Computed values

DFT-HSE06 gives Ag2ZnSnS4 [Aem2] a calculated band gap of 1.25 eV.

r2SCAN+D3(BJ) gives O1-NiO2 a calculated band gap of 1.20 eV.

DFT-HSE06 predicts that Mg5NiIn [P4/mmm] (-0.75% biaxial strain in the (001) plane) has a calculated band gap of 0.00 eV.

DFT-HSE06 gives In3Al3As5Sb [P3m1] (on the lattice of In3Al3P5Sb) a calculated band gap of 0.46 eV.

BEEF-vdW predicts that In3Te4 [R-3m] has a calculated band gap of 0.00 eV.

DFT-r2SCAN gives Pd2Sn3 [P63/mmc] (-1.5% biaxial strain in the (10-10) plane) a calculated band gap of 0.00 eV.

DFT-PBEsol gives Ti3Ru2Cu [P4/mmm] a calculated band gap of 0.00 eV.

B3LYP gives Cs2BaCd2Se4 [C2/m] a calculated band gap of 2.73 eV.

HSE12s predicts that BaSeF6 [C2] (at the lattice parameters of BaSF6) has a calculated band gap of 6.30 eV.

DFT-HSE06 predicts that TiVRh [P2/c] (under 10 GPa) has a calculated band gap of 0.00 eV.

DFT-HSE06 predicts that B7As3Sb4 [R3] (-1.2% biaxial strain in the (0001) plane) has a calculated band gap of 1.44 eV.

DFT-HSE06 gives BeCu2ZrS4 [P1] a calculated band gap of 1.82 eV.

HSE06+D3(BJ) gives Ti3S4Te2 [P-3m1] (on the lattice of Hf3S4Te2) a calculated band gap of 0.00 eV.

optB86b-vdW predicts that Na2MnI6 [Fm-3m] has a calculated band gap of 0.00 eV.

r2SCAN+rVV10 predicts that Fe2Pd4SeS3 [Cm] has a calculated band gap of 0.00 eV.

rev-vdW-DF2 predicts that C6At6 [P2_1/c] has a calculated band gap of 0.41 eV.